DFT results

crystal & case & functional & remark & result \\
\hline
OH-terminated α-cristobalite SiO$_{2}$(101) with 4.9 OH nm⁻² as single silanols & reaction O-H* + NbCl5 → O-NbCl4* + HCl (first ligand exchange), calculated in a cell of 1.63 square nanometers & r2SCAN+rVV10 & - & difference in surface-normal dipole per cell, reacted surface without any gaseous product minus the step's starting surface (positive towards the vacuum) 0.00 e Å \\
(001)-oriented Si with an otherwise Cl-saturated 2×1 surface reconstruction & reaction SiF4(g) → SiF3* + F* (dissociative adsorption) at the two atoms of one dimer (bare Si and bare Si), calculated in a cell of 2.36 square nanometers & r2SCAN+rVV10 & - & outward dipole moment of the cell at the transition state relative to the unreacted surface -0.10 e Å; Hirshfeld partial charge of the reacting F at the TS -0.07 e; change in the cell's outward dipole (with the products adsorbed, from the surface before the step) -0.17 e Å \\
β-Si3N4(10-10) with 4.5 NH2 and 4.5 NH per nm² & etch step (*N)3Si(NH2) + HF(g) + HF(g) → (*N)2SiF(NH2) + *NH + HF(g) (HF breaking the Si-N back bond, with a second HF as the proton's relay), 1.32 nm² cell & r2SCAN+rVV10 & - & shift in the out-of-plane dipole per cell relative to the pre-step surface (positive toward vacuum, after reaction and loss of any volatile product) 0.00 e Å \\
Ge(100)-(2×1):H with one H per dimer atom & etch step (*Ge)GeF3 + HF(g) + HF(g) → *GeH + GeF4(g) + HF(g) (HF breaking the last Ge-Ge back bond, with a second HF as the proton's relay; once the site has reacted with 2 HF), computational cell spanning 1.28 nm² in the surface plane & r2SCAN+rVV10 & may include the relief of strain in an etched pit; other bonds change too & shift in the out-of-plane dipole per cell relative to the pre-step surface (positive toward vacuum, after reaction and loss of any volatile product) 0.44 e Å \\